DFT results

1. SiHCl₃* → SiCl₃* + H* step on RhSi(011) with Si termination, MnP prototype, axes b < a < c, and 10.1 F per nm² preadsorbed, surface cell area 1.58 nm²: harmonic transition-state theory on optB88-vdW//rev-vdW-DF2 (remark: the same calculation in rev-vdW-DF2 missed its lab check on clean surfaces' barriers; the layer has a lower arrangement that the search missed; the surface itself rearranges; counts from the reactant's rearranged layer; the top may be too high, as its layer is in a higher form than the reactant's; may include a further rebuilding of the surface; any barrier to entering the layer is left out; may be too fast, as any rise to the separated fragments isn't counted) log10 of the probability of reaction per impinging gas molecule at 300 °C, provided the layer does not block it -6.2
2. the reaction SiH3CH3* → SiH2CH3* + H* on Si-terminated tetragonal MoSi2(112) precovered with 5.6 I per nm², 1.24 nm² cell: harmonic transition-state theory on optB88-vdW//rev-vdW-DF2 (remark: the same calculation in rev-vdW-DF2 missed its lab check on clean surfaces' barriers; the barrier may be far too high, as the path may not begin at the reactant's lowest pose; the surface itself rearranges; the layer rearranges into a higher form than its reference, and a lower one may exist; the search may have missed a lower arrangement of the layer) log10 of the probability of reaction per impinging gas molecule at 300 °C, provided the layer does not block it -9.9